Computed values

According to r2SCAN+rVV10, a surface W atom (bonded to 10 W, and to F of the adsorbate; 0.1 Å above the adsorbate-free surface's top heavy atom; one of 4 alike) beside reacted SiF4 (split into F3Si (on W) and F (on W)) on pristine W(110) (coverage 0.88 per nm²) (remark: other products may be lower) has a minimum bond distance r_min(W–W) of 2.72 Å, a longest W–W bond of 3.18 Å and a W–F bond length to the adsorbate of 2.38 Å.
At the harmonic transition-state theory on rev-vdW-DF2 level, dissociation of adsorbed cyclo[C(CCH)CCHCHCH] into cyclo[C(CC)CCHCHCH]* and H* on Al/Ni-terminated NiAl(110) (remark: this method missed its lab check on barriers) shows a log10 of the forward rate coefficient in s⁻¹ at 200 °C of 3.5, a log10 of the forward rate coefficient in s⁻¹ at 300 °C of 5.2, a log10 of the forward rate coefficient in s⁻¹ at 400 °C of 6.4 and a base-10 logarithm of the per-site reverse rate constant in s⁻¹ at 300 °C and unit coverages of 6.3.
At the r2SCAN+rVV10 level, a slab model of the orthorhombic Pca21 Hf0.5Zr0.5O2 (100) surface (free-standing, 6 cation layers) (polar axis c, Hf and Zr in alternate planes, with 1 × (O replaced by 2 Cl) on each face per 26 Å² cell) (remark: not checked against measurements) shows an average M–O_3c bond length on the negative polar face of 2.10 Å and an average net Bader charge of O with 3 cation neighbors at the P− surface of -1.33 e.
At the r2SCAN+rVV10 level, a 2-atom Ta cluster on Ru(0001), with a full layer of H in fcc hollows (lowest form found, including any reaction with the surface) (remark: this method missed its lab check; it reacts with the surface, and a lower structure may well be missing) shows an energy released per atom when isolated adatoms aggregate into the cluster (positive if exothermic) of 0.69 eV, an excess energy per atom relative to the bulk metal of 0.96 eV and an Eb = (E_slab + n E_atom − E_cluster/slab)/n of 7.34 eV.
According to r²SCAN, an O atom (bonded to 3 Ga; 2.87 Å from the defect) at interstitial H (charge -1; as a hydroxyl; nearest metals Zn at 2.4 Å, Zn at 2.4 Å, Ga at 2.5 Å, In at 2.9 Å and Ga at 2.9 Å) in a-InGaZnO4 at a low density of 5.53 g/cm³ (remark: not checked against measurements; a learned potential made the glass; metals trap two of the electrons, and in HSE06 such forms are almost never as stable as charge +1; includes a lasting rearrangement of the glass; without the cell's charged background, about 0.2 eV higher per unit of positive charge; with the core hole its sign may differ) has an O 1s BE shift (initial state only) vs. mean O BE of the defect-free film of -0.04 eV and an O 1s binding energy shift without final-state effects, relative to the same atom in the absence of the defect of -0.19 eV.
At the HSE06-D3(BJ)//r2SCAN+rVV10 level, the etch step (*Si)2(*SiCl)SiCl → the surface without it + SiCl2(g) (SiCl2 leaving, with its neighbour's Cl; biaxially strained by -2%) on (2×1)-reconstructed Si(100) surface with each dimer atom capped by a single Cl (1.14 nm² cell) (remark: for the first to leave a perfect terrace; its k-points omit Γ, so the gap may be too wide) shows a calculated thin-slab E_gap incl. surface states after reaction and desorption of any volatile product of 1.32 eV, a vacuum-referenced energy of the slab's highest occupied state after reaction and desorption of any volatile product of -6.28 eV and a vacuum-aligned lowest unoccupied level of the product slab, free of gaseous products of -4.96 eV.
According to CCSD(T)//ωB97X-D3(BJ), the gas-phase dissociation SiF3(OiPr) → SiF3 + OiPr (remark: not checked against measurements) has a 0 K bond dissociation energy of 5.58 eV.
At the HSE06-D3//r2SCAN+rVV10 level, Mo(NMe2)4 adsorbed on amorphous SiO2 with 4.1 OH per nm² (coverage 0.69 per nm², intact) (remark: the same calculation in r2SCAN+rVV10 missed its lab check; one small patch, and a learned potential made the glass; the surface is metastable, as it has a lower form; at best metastable, as a reacted form is lower in r2SCAN+rVV10) shows an adsorption energy (negative if bound) of -1.41 eV.